First-principles data

PBEsol on HSE06 geometries run on m-hafnia, W–Mg defect pair (W_Hf–Mg_Hf), charge +1, spin 1/2, about C1 symmetry, nucleus: Hf with 7 O at 2.04 to 2.24 Å, 2.24 Å from the atom with the most spin (remark: this charge is never the stable one; the isotropic part lacks core polarization) finished: ¹⁷⁷Hf isotropic hyperfine parameter a_iso = -12.5 MHz, axial part (A∥ − A_iso)/2 of the ¹⁷⁷Hf hyperfine tensor = -0.35 MHz